The (001) surface of CdO (Fm-3m) (9.4 Å film) was studied in PBE (remark: doubtful), where its work function equals 4.89 eV. The (100) surface of Sr2RuNbO6 (I4/m) (11.1 Å film) was studied in RPBE, where its work function equals 3.55 eV. The (100) surface of ScNbB2 (Pmn21) (7.9 Å film) was studied in r2SCAN, where its work function equals 3.49 eV. Within PBE, the (11-20) surface of WAlN2 (P3m1) (9.0 Å film) is found to have a work function of 3.64 eV. Within PBE, Ge₂IrPt(0 1 0) (Pmc2₁, no. 26) (d_slab = 18.8 Å) is found to have a work function of 4.77 eV. An atomically thin sheet of NbS₂Te₂W was studied in PBEsol, where its work function equals 4.96 eV. Within PBEsol, NaCl-type LaP(0 0 1) (d_slab = 9.1 Å) is found to have a work function of 3.52 eV. When VO2 (P21/c) is measured, the work function is 4.81 eV. Within r2SCAN, the (100) surface of rutile VO2 (P42/mnm) (9.1 Å film) is found to have a work function of 5.96 eV. The (100) surface of ZrNiGe2 (Pmn21) (7.9 Å film) was studied in LDA, where its work function equals 4.30 eV. A (001) thin film of BCr (≈9-Å-thick layer) was studied in optB86b-vdW, where its work function equals 4.95 eV. In experiments on Ni (fcc, Fm-3m), the work function is 5.15 eV. Within LDA, gamma-Ni(3 1 1) (d_slab = 14.5 Å) is found to have a work function of 5.12 eV. AlAuGa(1 1 0) (F-43m, no. 216) (d_slab = 8.6 Å) was studied in PBE, where its work function equals 4.57 eV. Measurements on NbSi2 (P6222) find a work function of 4.2 eV. Within PBEsol, C40 NbSi₂(0001) (d_slab = 4.4 Å) is found to have a work function of 4.37 eV. The (001) surface of rock-salt InN (Fm-3m) (9.3 Å film) was studied in r2SCAN, where its work function equals 4.31 eV. Within PBEsol, C₂GaNb(11-20) (P-3m1, no. 164) (d_slab = 8.8 Å) is found to have a work function of 4.29 eV. Within r2SCAN, B₂Te₅(1 0 0) (I4/m, no. 87) (d_slab = 3.8 Å) (remark: doubtful: the cell's symmetry or starting geometry may have kept it from a lower structure) is found to have a work function of 5.39 eV.